Computed values

Q: What does PET-OMat-S (machine-learned potential) give for a neutral Ti vacancy (V(Ti)) (next to 3 N) in N4OTi8 (space group P-4m2, tetragonal) (26-atom cell, from the pure elements)?
A: The E_f is 2.86 eV.

Q: What does hybrid DFT (HSE06) give for a neutral Ga vacancy (V(Ga)) in Ga4Nb2Ti (space group I4/mmm, tetragonal) (28-atom cell, from the pure elements) (remark: doubtful: it includes the strain energy of another functional's geometry)?
A: The E_f is 2.86 eV.

Task: estimate the hybrid DFT (HSE06) result for a neutral Zr-on-Zn antisite (site 1 of 4) in HfZr3Zn8 (space group P3m1) (36-atom cell, from the pure elements) (remark: doubtful: it includes the strain energy of another functional's geometry).
Answer: E_f 0.73 eV

Q: What does optB88-vdW give for a neutral Hf vacancy (V(Hf)) in HfPo (space group P6_3/mmc, hexagonal) (36-atom cell, Hf-rich) (remark: doubtful: it includes the strain energy of another functional's geometry)?
A: The E_f is -3.74 eV.

Q: What does hybrid DFT (HSE06) give for a neutral vanadium vacancy (Vac(V)) in SbTiV2 (space group P4_2/mmc, tetragonal) (32-atom cell, from the pure elements) (remark: doubtful: it includes the strain energy of another functional's geometry)?
A: The E_f is 2.05 eV.

Q: What does hybrid DFT (HSE06) give for a neutral Ba interstitial in Ba2FeTaO6 (space group P4/mmm) (30-atom cell, from the pure elements) (remark: not the ground state; doubtful: it includes the strain energy of another functional's geometry)?
A: The E_f is 8.78 eV.

Task: estimate the WC result for the neutral F interstitial (F(i)) in HgMgSe3Zn (space group P3m1, trigonal) (24-atom cell, from the pure elements) (remark: doubtful: it includes the strain energy of another functional's geometry).
Answer: E_f -2.67 eV

Task: estimate the DFT-PBEsol result for a neutral Ti vacancy (V(Ti)) (next to 9 Ti and 5 Zn) in RhTi3Zn2 (space group P4mm, tetragonal) (24-atom cell, from the pure elements).
Answer: E_f 2.71 eV

Q: What does MACE-MPA-0 (machine-learned potential) give for a neutral Se-on-Te antisite in TaWSe3Te (space group Imm2) (24-atom cell, from the pure elements) (remark: doubtful: it includes the strain energy of another functional's geometry)?
A: The E_f is -0.67 eV.

Q: What does PET-OMat-S (machine-learned potential) give for neutral interstitial Sn (Sn(i)) in Ba3NSn (space group Pm-3m, cubic) (40-atom cell, from the pure elements)?
A: The E_f is 0.07 eV.

Task: estimate the SevenNet-0 (machine-learned potential) result for a neutral K vacancy (V(K)) in BaK2O9Ta3 (space group P-3m1, trigonal) (30-atom cell, from the pure elements).
Answer: E_f 1.17 eV

Q: What does DFT-PBEsol give for a neutral C vacancy (V(C)) in AsC2Hf4Sn (space group P-6m2, hexagonal) (32-atom cell, from the pure elements)?
A: The E_f is 3.15 eV.

Task: estimate the PET-OMat-S (machine-learned potential) result for a neutral N-on-As antisite defect (N(As)) in Al4AsNP2 (space group Cm, monoclinic) (32-atom cell, from the pure elements).
Answer: E_f -0.14 eV

Q: What does hybrid DFT (HSE06) give for neutral interstitial Ba (Ba(i)) in Ba2BiNbO6 (space group R3, rhombohedral) (30-atom cell, from the pure elements) (remark: doubtful: it includes the strain energy of another functional's geometry)?
A: The E_f is 1.90 eV.

Q: What does DFT (r2SCAN) give for a neutral Te vacancy (V(Te)) (site 3 of 4) in Ge5SnTe6 (space group Pm, monoclinic) (24-atom cell, from the pure elements)?
A: The E_f is 1.74 eV.

Q: What does DFT (r2SCAN) give for a neutral Ga-on-Rh antisite defect (Ga(Rh)) (4-fold site) in GaGe4Rh3Y2 (space group P-4m2, tetragonal) (30-atom cell, from the pure elements)?
A: The E_f is 0.99 eV.

Q: What does hybrid DFT (HSE06) give for a neutral Sc vacancy (V(Sc)) (site 1 of 3) in As4Sc5Se (space group Immm, orthorhombic) (30-atom cell, from the pure elements) (remark: doubtful: it includes the strain energy of another functional's geometry)?
A: The E_f is 3.56 eV.

Q: What does DFT-PBEsol give for a neutral N vacancy (next to 2 Ca, 3 Hf and 1 Sc) in CaScHf2N4 (space group Imma) (32-atom cell, from the pure elements)?
A: The E_f is 4.01 eV.

Q: What does PET-OMat-S (machine-learned potential) give for a neutral Al vacancy in CaCu2AlS4 (space group I-42m) (32-atom cell, from the pure elements)?
A: The E_f is 4.85 eV.

Task: estimate the DFT (LDA) result for a neutral Cd vacancy (site 4 of 4) in Cd7Se5Te2 (space group I-4m2) (28-atom cell, from the pure elements) (remark: doubtful: it includes the strain energy of another functional's geometry).
Answer: E_f 2.49 eV

Task: estimate the PET-MAD-S 1.6 (machine-learned potential) result for a neutral P vacancy (V(P)) (site 3 of 4) in AlGa2NP2 (space group Cm, monoclinic) (36-atom cell, from the pure elements).
Answer: E_f 1.47 eV

Q: What does DFT-PBEsol give for a neutral In-on-Nb antisite defect (In(Nb)) in InNbO4 (space group Pnc2, orthorhombic) (24-atom cell, from the pure elements)?
A: The E_f is 8.27 eV.

Task: estimate the MS-B86bl result for a neutral Rh-on-Zn antisite defect (Rh(Zn)) in Pt2RhZn4 (space group I4/mmm, tetragonal) (28-atom cell, from the pure elements) (remark: doubtful: it includes the strain energy of another functional's geometry).
Answer: E_f 1.63 eV

Q: What does DFT-PBEsol give for a neutral Se-on-S antisite defect (Se(S)) (site 2 of 2) in ordered ZnS0.5Se0.375Te0.125 (space group Pmm2, orthorhombic) (32-atom cell, from the pure elements)?
A: The E_f is 0.27 eV.

Q: What does hybrid DFT (HSE06) give for neutral interstitial S (S(i)) in AuNaO8S2 (space group P2_1/c, monoclinic) (48-atom cell, from the pure elements)?
A: The E_f is 2.01 eV.

Q: What does r²SCAN+D4 give for a neutral Sb vacancy in SbSe (space group C2/m) (36-atom cell, Sb-rich) (remark: doubtful: it includes the strain energy of another functional's geometry)?
A: The E_f is 0.58 eV.

Q: What does DFT-PBEsol give for a neutral K vacancy (V(K)) in As2Au3KNa2 (space group R-3m, rhombohedral) (32-atom cell, from the pure elements)?
A: The E_f is 1.81 eV.

Task: estimate the DFT (r2SCAN) result for a neutral Hf-on-Mg antisite defect (Hf(Mg)) in HfMgNi4 (space group F-43m, cubic) (24-atom cell, from the pure elements).
Answer: E_f -0.42 eV

Task: estimate the PET-OMAD-S (machine-learned potential) result for a neutral Mg vacancy in MgY2ScC (space group P4/mmm) (40-atom cell, from the pure elements).
Answer: E_f 1.18 eV

Q: What does BEEF-vdW give for a neutral Ti vacancy (V(Ti)) (next to 1 Co, 5 Pt, 5 Si and 4 Ti) in CoPt3Si4Ti4 (space group Pm, monoclinic) (24-atom cell, from the pure elements) (remark: doubtful: it includes the strain energy of another functional's geometry)?
A: The E_f is 3.24 eV.

Q: What does MACE-MPA-0 (machine-learned potential) give for a neutral Mg-on-Cu antisite defect (Mg(Cu)) in Cu2MgSe4Sn (space group I-42m, tetragonal) (32-atom cell, from the pure elements)?
A: The E_f is -1.64 eV.

Task: estimate the DFT-PBEsol result for a neutral Ti-on-Fe antisite defect (Ti(Fe)) in Al2FeMnPt2Ti2 (space group P-4m2, tetragonal) (32-atom cell, from the pure elements) (remark: doubtful).
Answer: E_f 0.83 eV